Crystal & Functional & Remark & Log10 of the forward rate constant in s⁻¹ (200 °C) & Log10 of the forward rate constant in s⁻¹ (300 °C) & Log10 of the forward rate constant in s⁻¹ (400 °C) & Log10 of the backward rate constant in s⁻¹ (300 °C, per site at unit coverages) \\
\hline
the reaction Ru(CH3)(CO)2* → Ru(CH3)(CO)* + CO* on Ru(0001) & harmonic transition-state theory on r2SCAN+rVV10//rev-vdW-DF2 & the same calculation in rev-vdW-DF2 missed its lab check on barriers & 10.0 & 10.6 & 11.0 & 7.8 \\